Simulation summary

| Formula | Space group | Functional | Remark | Result |
|---|---|---|---|---|
| Ca3NbAu4 | P4/mmm | HISS | without LO-TO splitting | top optical phonon 208 cm⁻¹ |
| In2CuMnS4 (indium copper manganese sulfide) | Amm2 | HSE06 | - | calculated band gap 0.0 eV |